Computed values

With r2SCAN, we obtain for Cu4Sn (space group I4/m) (-0.8% biaxial strain in the (001) plane) (remark: without LO-TO splitting) a highest-frequency Γ mode without LO–TO splitting of 204 cm-1.

Calculations on Ti2RhPtSi2 (space group P-6m2, no. 187) (lattice fixed to that of Ti2RhPtGa2) with PBEsol yield a lowest ω_opt(Γ) (< 0 if imaginary) of 109.5 cm-1.